Computed values

crystal & space group & case & method & remark & calculated energy gap [eV] & experiment \\
\hline
CuAu-ordered Ga₀.₅Al₀.₅N & P-4m2, #115 & [100], [001] shear strain component = +2.25% & r²SCAN & - & 3.33 & - \\
actinium oxide & P-3m1, #164 & under 8 GPa pressure & DD-r2SCANH & - & 6.08 & - \\
In1 Na1 Se1 Te1 & R3m, #160 & - & HSE06 & - & 1.27 & - \\
Sr5MgSe5S & Cm & - & GW (G₀W₀@r2SCAN) & - & 3.84 & - \\
AgZn2AlS4 & I-42m & - & r²SCAN & - & 2.42 & - \\
Ga1 Mg6 Sn1 & Amm2, #38 & - & r²SCAN & - & 0.00 & - \\
NbPd5Zn & P4/mmm & - & HSE06 & - & 0.00 & - \\
corundum-type indium(III) sulfide & - & -0.5% equibiaxial strain in (10-10) & HSE06 & - & 1.49 & unstrained In2S3 (I41/amd): band gap 2.1 eV \\
TeSe2 & C2 & at 8 GPa & HSE06+D3(BJ) & - & 0.00 & - \\
Ag2 Hf1 Pt1 & I4/mmm, #139 & fixed HfPtPd₂ cell & HISS & - & 0.00 & - \\
Co2 Mn3 O8 & P6₃mc, #186 & - & HSE06 & not the ground state; doubtful: the cells may be in different spin or electronic states, so their differences needn't come from the stated change & 0.00 & - \\
Hf1 Pt1 S1 Se3 & P3m1, #156 & under 1.5 GPa pressure & LDA & - & 0.00 & - \\
S1 Sn1 Te1 & P6₃mc, #186 & - & HSE03+SOC & - & 0.00 & - \\
Ge2 Mo1 Nb1 Si2 & Amm2, #38 & - & HSE06 & - & 0.00 & - \\
Ge1 Pb1 Se2 Sn2 Te2 & Pm, #6 & -1.6% equibiaxial strain in (001) & HISS & - & 0.26 & - \\
L12 Pd₃Cu & - & - & HISS & - & 0.00 & - \\
rhodium trifluoride & R-3c, #167 & - & DD-RSH-CAM & - & 4.25 & - \\
Ag1 In3 La2 S8 & Imm2, #44 & - & HSE06 & - & 1.00 & - \\
Mo1 Nb1 Ta2 & Fm-3m, #225 & fixed NbW₂Mo cell & rSCAN & - & 0.00 & - \\
tantala & C2/m, #12 & -2% equibiaxial strain in (100) & r2SCAN+D3(BJ)-ATM+SOC & - & 3.62 & unstrained Ta2O5 (phase not stated): band gap 4.0 eV (approximate) \\
Ir1 Na1 Te2 & P6₃/mmc, #194 & -1.5% equibiaxial strain in (0001) & PBEsol+SOC & - & 0.00 & - \\
Ca1 Te6 Zn5 & P-31m, #162 & - & HSE12 & - & 0.00 & - \\
Ga1 In2 N3 & P-3m1, #164 & - & GLLB-SC & - & 1.09 & - \\
Al5 Ta1 Ti2 & Pmmm, #47 & - & HSE06 & - & 0.00 & - \\